(110) chalcopyrite-type NaPN2 surface, 7.0 Å thick film by PET-OMat-S (machine-learned potential) → γ_surf 1.36 J/m²
(0001) rhombohedral Al1 Co1 O3 surface (space group R-3, #148), 8.6 Å thick film by GGA-PBE (remark: doubtful: it includes the strain energy of another functional's geometry) → γ_surf 1.41 J/m²
Co2GeSi (space group P21), (100) surface, 8.9 Å film by rSCAN (remark: doubtful: it includes the strain energy of another functional's geometry) → γ_surf 1.59 J/m²
(11-20) rhombohedral La1 Y1 surface (space group R3m, #160), 3.7 Å thick film by rev-vdW-DF2 (remark: doubtful: it includes the strain energy of another functional's geometry) → γ_surf 1.11 J/m²
(110) B1 NaCl surface, 9.9 Å thick film by DFT-LDA (remark: doubtful: it includes the strain energy of another functional's geometry) → γ_surf 0.44 J/m²; vs expt.: NaCl (Fm-3m): surface energy 0.3 J/m² (in air, splitting)
(11-20) trigonal Al1 As1 Ga1 N1 surface (space group P3m1, #156), 3.6 Å thick film by GGA-PBE (remark: doubtful: it includes the strain energy of another functional's geometry) → γ_surf 0.10 J/m²
TiSi (space group Cmmm), (010) surface, 10.5 Å film by GGA-PBE → γ_surf 1.15 J/m²
(11-20) rhombohedral Ni1 Si4 Ti1 surface (space group R-3m, #166), 7.3 Å thick film by GGA-PBEsol → γ_surf 1.64 J/m²
(010) orthorhombic Al3 Cu1 Ni2 surface (space group Cmmm, #65), 12.3 Å thick film by MACE-MPA-0 (machine-learned potential) → γ_surf 1.46 J/m²
ScInN2 (space group R-3m), (10-10) surface, 3.8 Å film by GGA-PBEsol → γ_surf 1.77 J/m²
(001) B1 ZrC surface, 4.7 Å thick film by DFT-LDA (remark: doubtful: it includes the strain energy of another functional's geometry) → γ_surf 2.02 J/m²; vs expt.: ZrC (Fm-3m): mean surface energy 0.9 J/m²
(100) monoclinic As1 Nb1 P1 surface (space group C2/m, #12), 7.9 Å thick film by GGA-PBEsol → γ_surf 2.32 J/m²
(110) orthorhombic Co3 Pd1 surface (space group Pmmm, #47), 4.1 Å thick film by GGA-PBEsol → γ_surf 2.09 J/m²
(010) monoclinic Pt2 S1 Se2 Te1 surface (space group Cm, #8), 7.6 Å thick film by GGA-PBE → γ_surf 0.83 J/m²
(10-10) alpha-NaS surface (space group P-62m, #189), 17.7 Å thick film by GGA-PBE → γ_surf 0.43 J/m²
(010) monoclinic Bi2 Sb2 Se3 Te3 surface (space group Cm, #8), 6.3 Å thick film by GGA-PBE → γ_surf 0.38 J/m²
(001) MnP-type PdSi surface (space group Pnma, #62), 6.0 Å thick film by SevenNet-l3i5 (machine-learned potential) → γ_surf 1.18 J/m²
(001) monoclinic Au3 Cd2 surface (space group C2/m, #12), 4.7 Å thick film by revPBE (remark: doubtful: it includes the strain energy of another functional's geometry) → γ_surf 0.65 J/m²
(100) MnP-type PtGe surface, 11.7 Å thick film by PET-OMat-S (machine-learned potential) → γ_surf 1.13 J/m²
(110) tetragonal Al4 W1 surface (space group I4/m, #87), 13.9 Å thick film by GGA-PBE → γ_surf 1.62 J/m²
Ge3Si2C (space group Imm2), (100) surface, 9.1 Å film by r2SCAN meta-GGA → γ_surf 1.21 J/m²
(11-20) wurtzite InAs surface, 6.6 Å thick film by PET-OMAD-S+D3(BJ) (machine-learned potential) → γ_surf 0.75 J/m²; vs expt.: InAs (F-43m): surface energy 0.43 J/m² (single crystal, (110) face, indentation)
(110) rocksalt KCl surface (space group Fm-3m, #225), 11.0 Å thick film by DFT-LDA → γ_surf 0.39 J/m²; vs expt.: KCl (Fm-3m): surface energy 0.11 J/m² (298 K)
YbTlSSe (space group R3m), (11-20) surface, 4.2 Å film by GGA-PBE → γ_surf 0.41 J/m²